Calculated properties

HfO$_2$:Ca,Ta (3.12 and 6.25 cat%, respectively) in the monoclinic P21/c phase, fully relaxed, single Hf$_{29}$Ta$_2$CaO$_{64}$ SQS; HSE06 (remark: not checked against measurements); shortest pseudocubic lattice parameter: 5.126 Å; middle pseudocubic lattice parameter: 5.174 Å; maximum pseudocubic lattice parameter: 5.302 Å
reaction Sc(Me-amd)3* → Sc(CH3NC(CH3)NCH2)(Me-amd)2* + H* on Al/Sc-terminated Al3Sc(111) precovered with 6.9 CH3 per nm², 2.03 nm² cell, Me-amd: N,N'-dimethylacetamidinate; rev-vdW-DF2 (remark: this method missed its lab check on clean surfaces' barriers; it binds differently on the clean surface); difference in gas-referenced transition-state energy between the covered and clean surfaces (covered − clean): 2.32 eV
bare Co(0001), surface Co atom (bonded to 9 Co, and to Cl of the adsorbate; 0.1 Å above the adsorbate-free surface's top heavy atom; one of 6 alike) beside reacted AlMeCl2 (split into CH3Al (on Co) and 2 × Cl (on Co)), coverage 1.19 per nm²; RPBE ΔSCF on r2SCAN+rVV10 geometries (remark: its lab check passed, but had no case like this; other products may be lower; about the mean of a spin-split line); Co 2p3/2 CLS relative to the substrate component: -0.21 eV
bare GaAs(110), O atom (bonded to C) of intact adsorbed CO, coverage 0.74 per nm²; PBEsol ΔSCF on r2SCAN+rVV10 geometries (remark: not checked against measurements; less sure, as electrons probably drifted into a level that the hole pulls down); O 1s binding energy shift relative to O bonded to C in gas-phase CO: -3.70 eV
cubic Mo in Im$\bar{3}$m, #229, I in an interstitial position, preferred site, I with 9 neighboring Mo, host Mo displaced from regular lattice positions, I referenced to gas-phase I2; PBEsol on rescaled r2SCAN geometries (remark: not checked against measurements; the small cell strains the interstitial, raising its energy); solution energy E$_{sol}$ excluding zero-point energy: 10.29 eV; solution energy with zero-point vibrational energy (ZPVE) evaluated at the r2SCAN level: 10.33 eV
complex of chlorine with a Si dangling bond (back-bonded to 2 Si + 1 O) in the near-interface region of HfSiO$_4$ on Si(001), distance from interface 1 0.7 Å, within Si, upper (001) face adjoining HfSiO$_4$; HISS (remark: one site in one model; the site was built around H, so may be tight; a lower structure may be missing; not checked against measurements); passivation energy E$_{pass}$ vs. molecular Cl$_2$ (E$_F$ = E$_v$ + E$_g$/2 of Si, exothermic if negative): -2.73 eV; reaction energy for passivation by HCl with release of 1/2 H$_2$ (E$_F$ at Si mid-gap, negative = exothermic): -1.71 eV
gaseous Ru(allyl)Br(CO)3, name: (allyl)bromotricarbonylruthenium; binary-encounter-Bethe (BEB) theory on G0W0 levels//ωB97X-D3(BJ) (remark: not checked against measurements); maximum total EI cross section: 27.0 Å²; electron energy at the ionization cross section maximum: 76 eV
β-Ga2O3 in C2/m, Tc on Ga's site, charge +2, spin 1, on the Ga site with 6 O at a mean 2.00 Å, about C1 symmetry, nucleus: Tc with 6 O at 1.84 to 2.05 Å, part of the defect and with the most spin; HSE06 (remark: not checked against measurements); quadrupole coupling constant C$_Q$ of ⁹⁹Tc: 37.4 MHz; η: 0.41
1T-ZrS$_2$ monolayer, free-standing, with one top-side S point vacancy and one Cr atom; RPBE on r2SCAN+rVV10 geometries (remark: not checked against measurements); permeation barrier through the sheet from the upper side, relative to the adsorption site where the atom lands: 1.95 eV; energy barrier for penetration through the sheet from below, measured from the landing site: 1.80 eV; E$_b$ for penetration through the sheet, from the most stable site: 1.93 eV
cubic zinc-blende Zn$_{0.67}$Mg$_{0.33}$O with 4.17% of the cations substituted by Sr, fully relaxed, single Zn$_{30}$Mg$_{16}$Sr$_2$O$_{48}$ SQS; r2SCAN+rVV10 (remark: not checked against measurements); cell parameter a: 4.578 Å
decomposition of adsorbed RuCl2(CO)3 to adsorbed RuCl(CO)3 and adsorbed Cl on aluminum-terminated RuAl(100) with 14.9 preadsorbed aluminum atoms per square nanometer, slab cell with a surface area of 1.07 nm²; r2SCAN+rVV10//rev-vdW-DF2 (remark: the same calculation in rev-vdW-DF2 missed its lab check on clean surfaces' barriers; the layer is metastable; a lower path, on which other bonds change too, may exist); E$_{TS}$ − E(gas-phase reactant): -4.01 eV
aqueous-phase reaction between NH$_2$OH and SiH$_3$(GeH$_3$) forming GeH$_3$(ONH$_2$) and SiH$_4$, in pure water, 1 M undissociated molecules, continuum solvation only; DLPNO-CCSD(T)/CBS//B3LYP-D4 plus ωB97M-V/SMD solvation (remark: checked against only a few measurements); free-energy change ΔG from reactants to products at 25 °C: 1.0 kJ mol⁻¹
bare Cu(111), C atom (bonded to 2 H and 2 C; one of 2 alike) of intact adsorbed BuOH, coverage 1.14 per nm²; r2SCAN ΔSCF on r2SCAN+rVV10 geometries (remark: not checked against measurements); initial-state part of the C 1s shift (relative to C bonded to 2 H and 2 C in gaseous BuOH, a mean over 2 such atoms, after adding the adsorbate-free surface's work function): 1.10 eV
MgO in Fm-3m, B on Mg's site next to Ti on Mg's site, charge +1, C1 symmetry; r²SCAN; interatomic distance d_B–O from the defect B, averaged over 3 adjacent O atoms: 1.404 Å; total spin moment m$_{spin}$: 2 Bohr magnetons
Rh_i in amorphous GeSe, charge state +2, ground-state site in each structural model, averaged over models; r²SCAN (remark: this method missed its lab check; a learned potential made the glass); first-neighbour distance of the Rh atom: 2.37 Å
clean Ge(100)-p(2×2) surface with asymmetric dimers, N atom (in C2H6N; bonded to 2 C, and to Ge of the surface) of reacted Ta(NMe2)5 (split into C8H24N4Ta (on Ge) and C2H6N (on Ge)), θ = 0.78 nm⁻²; PBEsol ΔSCF on r2SCAN+rVV10 geometries (remark: its lab check passed, but had no case like this; other products may be lower); N 1s core-level binding energy (CLBE, from the surface's pre-adsorption vacuum level, aligned to one measured peak): 402.63 eV